Calculated properties

In-Ga-Zn oxide (amorphous, 2:3:1 metal atomic ratio), O atom (bonded to 3 In; to 3 In and 1 Ga without the defect; 2.78 Å from the defect) at an O vacancy (charge +2; the missing O was bonded to 1 In and 2 Ga; nearest metals Ga at 1.9 Å, In at 2.0 Å, Ga at 2.2 Å, In at 2.9 Å and Ga at 3.6 Å) by r2SCAN (remark: not checked against measurements; a learned potential made the glass; includes a lasting rearrangement of the glass; without the cell's charged background, about 0.2 eV higher per unit of positive charge; with the core hole its sign may differ) => O 1s binding energy shift in the initial-state approximation, relative to the O mean in the pristine film -0.10 eV, O 1s BE shift (initial state only, same atom, defective minus pristine) -0.12 eV